According to r2SCAN+rVV10, hexagonal ScHCl₂ (space group No. 194) has a ρ_calc of 2.90 g/cm^3, an energy relative to the most stable decomposition products of -7 meV atom⁻¹ and an E_coh of 4.20 eV/atom.

According to DFT-r2SCAN, monoclinic TaNF (space group No. 9) has a formation energy of -2.2 eV/atom.

According to r2SCAN+rVV10, CsKPt3Se4 (space group Fdd2) has a formation energy of -0.8 eV/atom.

At the vdW-DF-cx level, tetragonal NbCu₂AgSe₄ (space group No. 121) shows a calculated minimum vertical gap between the valence and conduction bands of 1.19 eV.

According to DFT-r2SCAN, PbS (space group P21/m) has a calculated bandgap energy of 1.9 eV. Measurements on PbS (rock salt) find a band gap of 0.4 eV (end member of PbS-SrS alloy series).

According to DD-RSH-CAM, triclinic BeLiH₃ (space group No. 2) has a calculated bandgap energy of 7.6 eV.

According to r2SCAN+U, Sr7Co2O10 (space group Imm2) has a formation energy of -2.6 eV/atom.

At the r2SCAN+rVV10 level, cubic barium chloride (space group No. 225) shows a shear modulus of elasticity of 13 GPa and a Young modulus of 36 GPa.

At the a fit to the RPA's screening (on r2SCAN's bands) level, rhombohedral PbCa₂Cl₆ (space group No. 166) shows a range-separation parameter μ of 1.24 Å⁻¹.

At the DFT-r2SCAN level, Pt2CuB2 (space group P63/mmc) shows a shear modulus of elasticity of 59 GPa and a Young modulus of 163 GPa.

At the r2SCAN+rVV10 level, tetragonal RbIF₄ (space group No. 140) shows a mean atomic volume of 20 Å3/atom.

At the DFT-r2SCAN level, tetragonal HgAgF₄ (space group No. 127) shows a magnetic moment per atom of 0.0 Bohr magnetons per atom.